{"compound": "Sr2SiO4 (strontium orthosilicate)", "space_group": "P2_1/m", "system": "(110)-oriented surface, t_film = 7.7 Å", "method": "GGA-PBEsol", "E_vac − E_VBM [eV]": 3.82}
{"compound": "GaAlNSb (010) surface", "space_group": "Cc", "system": "t_film = 7.5 Å", "method": "r2SCAN meta-GGA", "E_vac − E_VBM [eV]": 4.56}
{"compound": "Cs2NbSeCl5", "space_group": "I4mm", "system": "(100) surface, 10.9 Å film", "method": "GGA-PBEsol", "E_vac − E_VBM [eV]": 6.21}
{"compound": "HfSn4SSe9", "system": "sheet", "method": "HSE06 hybrid DFT", "remark": "doubtful", "E_vac − E_VBM [eV]": 6.43}
{"compound": "Sr2Ag2ZrS5 (010) surface", "space_group": "C2/m", "system": "t_film = 3.9 Å", "method": "HSE06 hybrid DFT", "E_vac − E_VBM [eV]": 6.45}
{"compound": "InAl2P2Sb (11-20) surface", "space_group": "P3m1", "system": "t_film = 8.1 Å", "method": "HSE06 hybrid DFT", "E_vac − E_VBM [eV]": 5.27}
{"compound": "hexagonal La2O3", "space_group": "P-3m1", "system": "(10-11) surface, 5.9 Å film", "method": "HSE06 hybrid DFT", "E_vac − E_VBM [eV]": 3.71}
{"compound": "YTaN2O", "space_group": "Pnma", "system": "(001) surface, 11.0 Å film", "method": "HSE06 hybrid DFT", "E_vac − E_VBM [eV]": 5.57}
{"compound": "In2Ga2STe3 (11-20) surface", "space_group": "R3m", "system": "t_film = 4.1 Å", "method": "AM05", "E_vac − E_VBM [eV]": 5.04}
{"compound": "BiScTe3", "space_group": "R3m", "system": "two-dimensional structure, 2 ML", "method": "mTASK", "remark": "doubtful", "E_vac − E_VBM [eV]": 5.32}
{"compound": "SnGe4Si (010) surface", "space_group": "Cm", "system": "film thickness: 4.1 Å, termination: H", "method": "HSE06 hybrid DFT", "E_vac − E_VBM [eV]": 5.26}
{"compound": "MgTeMoO6", "space_group": "P2_12_12", "system": "two-dimensional structure, 1-layer", "method": "EV93", "E_vac − E_VBM [eV]": 7.42}
{"compound": "CdInPS (11-20) surface", "space_group": "R3m", "system": "t_film = 6.2 Å", "method": "TASK", "E_vac − E_VBM [eV]": 5.75}
{"compound": "Cu2CrS4", "space_group": "I-42m", "system": "two-dimensional structure, 1-layer", "method": "optB88-vdW", "E_vac − E_VBM [eV]": 5.51}
{"compound": "Sn3O4 (tritin tetroxide)", "space_group": "Pbam", "system": "(100)-oriented surface, t_film = 14.6 Å", "method": "GGA-PBEsol", "E_vac − E_VBM [eV]": 5.29}
{"compound": "WMoS4", "system": "neutral sulfur antisite on the tungsten site in a sheet, supercell of 24 atoms", "method": "r2SCAN meta-GGA", "E_vac − E_VBM [eV]": 5.70}